First-principles data

Crystal	Space group	System	Functional	Ionization potential [eV]
BiSbTe3	Pmn21	sheet, 2 layers	TM	4.85